Computed values

Q: What does ωB97X-D3(BJ) give for gaseous PtBr2(CO) (name: dibromo(carbonyl)platinum)?
A: The Hirshfeld charge on Pt is 0.37 e, the Hirshfeld atomic charge of each Br is -0.23 e and the sum of Hirshfeld atomic charges over the CO ligand is 0.10 e.

Q: What does ωB97X-D3(BJ) give for gaseous Pt(CO)2(NCMe)⁻ (doublet, in loosely held pieces, anion of: (acetonitrile)dicarbonylplatinum)?
A: The Hirshfeld charge on Pt is -0.23 e and the spin population (Hirshfeld) of the platinum atom is 0.17.

Q: What does ωB97X-D3(BJ) give for gaseous Pt(allyl)2⁻ (doublet, rearranged, anion of: bis(allyl)platinum) (remark: the ion is at best metastable)?
A: The Hirshfeld charge on Pt is -0.12 e and the spin population (Hirshfeld) of the platinum atom is 0.62.

Task: estimate the ωB97X-D3(BJ) result for gaseous Pt(C2H4)(CO)2 (name: dicarbonyl(ethylene)platinum).
Answer: Hirshfeld charge on Pt 0.23 e, Hirshfeld partial charge on the coordinated ethylene -0.16 e and Hirshfeld partial charge on each coordinated CO -0.03 e